Calculated properties

| crystal | space group | system | method | remark | result | lab value |
|---|---|---|---|---|---|---|
| Bi₂Sb₂STe₅ | Cm | isolated sheet, 2 layers | r2SCAN+D3(BJ) | - | ionization potential 5.1 eV | - |
| SrTaIr | P4/nmm | neutral vacant Ta site (Va_Ta), 24-atom cell | DFT (r2SCAN) | - | average nearest-neighbor outward relaxation at the defect site 0.123 Å; maximum host-atom displacement 0.137 Å | - |
| Sc₆Al₂PO₁₁ | P1 | close pair | DFT (PBEsol) | - | pair association energy (negative favors association) -3.503 eV | - |
| GeSi₅ | P6₃mc | neutral Si-on-Ge antisite defect (Si_Ge), 48-atom cell | hybrid DFT (HSE06) | - | calculated largest spacing between adjacent energy levels near the Fermi level 0.960 eV; calculated ε(lowest unoccupied) − ε(highest occupied) 0.960 eV | - |
| Co₂Pd | P-62m | (10-10) facet, 7.8 Å film | DFT (PBEsol) | - | average nearest-neighbor distance 2.420 Å; geometric slab thickness excluding atomic radii 6.742 Å; shortest interatomic distance 2.292 Å | - |
| CdO | Fm-3m | (001) surface, 11.8 Å film | DFT-LDA | doubtful: it includes the strain energy of another functional's geometry | surface energy γ 0.9 J m⁻² | CdO (Fm-3m): mean surface energy 0.5 J/m² (rough surface enthalpy from heat of dissolution of powder, heat of solution calorimetry) |
| Sc₄Zn₃Al | R-3m | - | DFT (r2SCAN) | - | average volume per atom 19 A^3/atom | - |
| Fe5Co | P4/mmm | neutral Co vacancy, 24-atom cell | SCAN+rVV10 | - | DOS within ~0.4 eV of EF 0.708 states/eV per atom; degree of spin polarisation around EF -38.69 %; total magnetic moment per cell 57.47 μ_B; maximum site-projected spin moment 2.796 μ_B | - |
| Pd₂AuCu₃ | P4/mmm | (110) facet, 4.3 Å film | r2SCAN+rVV10 | - | DOS within ~0.2 eV of EF 0.394 states/eV per atom | - |
| β-zinc molybdate | - | As at the Zn position (As_Zn), 1 in 4 | r2SCAN+D3(BJ) | doubtful: differences from other cells or methods may come from unequal k-meshes, smearings or other settings | maximum site-projected spin moment 0.376 μ_B | - |
| RhCo2Al4 | R-3m | (11-20) surface, 10.2 Å film | DFT (r2SCAN) | - | workfunction 4.8 eV | - |
| alpha-PbO2-type titania | - | Lu at the Ti position (Lu_Ti), 1 in 16 | r2SCAN+D3(BJ)-ATM | - | substitution energy 1.8 eV | - |
| FeCo₄Ge | - | slab model of the (100) surface, about 15 Å thick (on the ordered crystal's own axes), with Pt for the outermost Co | SOGGA | - | net magnetic moment μ 1.1 μB per atom | - |
| Ti₄Ta₄C₇N | I-42m | middle pair | hybrid DFT (HSE06) | doubtful: it includes the strain energy of another functional's geometry | pair association energy (negative favors association) 0.165 eV | - |
| HfZr₂Pd | P4/mmm | - | r2SCAN+SOC | - | DOS within ~0.4 eV of EF 0.908 states/eV per atom | - |
| Ta₁₁TiSn₂Pb₂ | C2 | - | DFT (r2SCAN) | - | DOS within ~0.4 eV of EF 0.935 states/eV per atom; E_mix (ref. Ti₆SnPb and Ta₆SnPb, both F4132) 4.653 meV atom⁻¹ | - |
| CaRhCoP2 | I-4m2 | neutral P-on-Rh antisite, 25-atom cell | hybrid DFT (HSE06) | - | DOS within ~0.4 eV of EF 0.258 states/eV per atom; degree of spin polarisation around EF 6.69 %; total magnetic moment per cell 7.222 μ_B; maximum site-projected spin moment 1.647 μ_B | - |
| Ge₂S₃Se | Cm | I at the Se position (I_Se), 1 in 6 | PBEsol+D3(BJ) | doubtful: the moment doesn't fit the electron count, so bands are partly filled on this k-mesh | calculated largest spacing between adjacent energy levels near the Fermi level 1.147 eV; calculated ε(lowest unoccupied) − ε(highest occupied) 0.000 eV | - |
| Zr₂Ti₂BiSb | I4mm | (100) facet, 4.0 Å film | DFT (PBEsol) | - | DOS within ~0.2 eV of EF 1.434 states/eV per atom | - |
| YSeO₃F | P2₁/c | P at the O position (P_O) (3-fold site), 1 in 12 | DFT (PBEsol) | - | total magnetic moment per cell 1 μ_B | - |
| MgYSn₂ | I4/mmm | - | MACE-MPA-0 (machine-learned potential) | - | average volume per atom 25 A^3/atom | - |
| MoIrAl | - | (001) film, about 11 Å thick ({10-10} on the underlying hexagonal axes), with Ge for the outermost Al | HISS | - | DOS within ~0.2 eV of EF 0.316 states/eV per atom | - |
| bixbyite yttrium(III) oxide | - | In at the Y position (In_Y) (site 1 of 2), 1 in 16 | LAK | doubtful: it includes the strain energy of another functional's geometry | substitution energy 5.0 eV | - |
| CdI2-type CaI2 | P-3m1 | sheet, 1 layer | r2SCAN+D3(BJ)-ATM | - | cleaving energy 0.1 J m⁻² | - |